DFT results

At the r²SCAN+rVV10 level, EtNH2 adsorbed on bare Rh(111) (coverage 1.01 per nm², intact) shows a shortest bond from adsorbate N to surface Rh of 2.13 Å and a largest change in C-N bond length on adsorption of 0.021 Å.